Simulation summary

α-Al2O3 (space group R-3c), Ge_Al–C_Al center, charge +1, spin 1/2, about C3 symmetry, nucleus: Al with 6 O at 1.82 to 2.16 Å, 2.99 Å from the atom with the most spin, mean of 3 alike | PBEsol on HSE06 geometries | ²⁷Al quadrupolar coupling constant 4.85 MHz | site spin magnetisation (Voronoi-cell integration) 0.004 electrons
a 4-atom Sn cluster on W(110), with half a layer of O in threefold hollows (2×1), lowest heaped or upright form | r2SCAN+rVV10 | shortest Sn-Sn distance in the cluster 2.79 Å | shortest bond length to surface O 2.83 Å | cluster net charge from Bader analysis 0.54 e | Hirshfeld-partitioned net spin moment on the supported cluster 0.0 Bohr magnetons | E_adh (vs. isolated cluster at its as-adsorbed geometry, positive if bound) 6.21 eV
Si2CN4 (space group Aea2), point defect Ba_C | r2SCAN meta-GGA (remark: this charge state isn't settled) | nearest-neighbour distance d_NN of Ba (neighbour: N), charge +4 2.83 Å | displacement of Ba from the lattice site in charge state +4 2.12 Å | nearest-neighbour distance d_NN of Ba (neighbour: N), charge +3 2.75 Å | displacement of Ba from the lattice site in charge state +3 2.17 Å | nearest-neighbour distance d_NN of Ba (neighbour: N), charge +2 2.67 Å | displacement of Ba from the lattice site in charge state +2 2.41 Å
α-cristobalite SiO2(101) surface with 4.9 single silanol groups per nm², gain peak (mostly the antisymmetric C-H stretch of CH2 bonded to C and Ru) in the infrared difference spectrum (after less before, reacting groups only, field normal to the surface, 20 cm-1 line width) of the step O-H* + Ru(EtCp)(dmpd) → O-Ru(dmpd)* + EtCpH (dmpd = 2,4-dimethylpentadienyl), supercell cross-section 1.6 nm² | r2SCAN+rVV10 (remark: not checked against measurements; the product may have lower forms) | IR intensity gain per cell, expressed as a single line of equal peak height 2.3 km/mol
amorphous oxide with a metal composition of In:Ga:Zn = 3:1:1, Ga atom (bonded to 4 O at 1.82 to 2.00 Å), melt-quench model no. 5, without defects | r2SCAN meta-GGA (remark: such values missed their lab check; a learned potential made the glass) | ⁷¹Ga quadrupole coupling constant (C_Q) 24.3 MHz | EFG asymmetry parameter η 0.84
amorphous oxide with a metal composition of In:Ga:Zn = 2:3:1, H atom (neighbours Ga at 1.60 Å (which has 4 O), In at 2.20 Å (4 O); nearest O at 2.34 and 2.46 Å) at an O vacancy holding one H (charge -1; as H on metal; the missing O was bonded to 3 In and 1 Ga; nearest metals Ga at 2.0 Å, In at 2.3 Å, In at 2.3 Å, In at 2.4 Å and Ga at 2.8 Å) | HSE06 on r2SCAN geometries (remark: such values missed their lab check, which had only other elements; a learned potential made the glass; it may ionize in a larger cell; metals trap two of the electrons, and in HSE06 such forms are almost never as stable as charge +1; includes a lasting rearrangement of the glass) | ²H NMR quadrupolar coupling parameter C_Q 0.060 MHz | EFG asymmetry parameter η 0.32
4H-SiC, Mg_Si–C_Si center, 4H host, defect of charge -2 at the Si site having 4 C atoms between 1.88 and 1.89 Å away | r2SCAN meta-GGA (remark: such values missed their lab check) | initial-state C 1s core-level binding energy shift relative to the pristine crystal for an atom 3.1 Å from the defect center -0.03 eV | initial-state Si 2p core-level binding-energy shift relative to the perfect crystal (single atom 3.4 Å from the defect center, lower value of the 2 inequivalent sites at that distance) -0.99 eV | initial-state Si 2p core-level binding energy shift relative to the pristine crystal for an atom 3.4 Å from the defect center (higher value of 2 inequivalent site types at that distance) -0.64 eV | initial-state C 1s core-level binding energy shift relative to the pristine crystal for an atom 3.5 Å from the defect center -1.95 eV | average change in silicon 2p binding energy from its perfect-crystal value for 2 atoms 4.0 Å from the defect center (initial-state approximation) -0.56 eV | average change in silicon 2p binding energy from its perfect-crystal value for 2 atoms 4.1 Å from the defect center (initial-state approximation) -0.95 eV
reaction SiH3CH3* → CH3* + SiH3* on Ni/Si-terminated NiSi(111) precovered with 1.9 dmap per nm², 1.54 nm² cell, dmap: 1-dimethylamino-2-propoxide | harmonic transition-state theory on rev-vdW-DF2 (remark: this method missed its lab check on clean surfaces' barriers; an adsorbed state may be short-lived; the layer has a lower arrangement that the search missed; a lower path, on which other bonds change too, may exist) | log10 k_fwd (s⁻¹) at 200 °C -6.6 | log10 k_fwd (s⁻¹) at 300 °C -3.5 | log10 k_fwd (s⁻¹) at 400 °C -1.3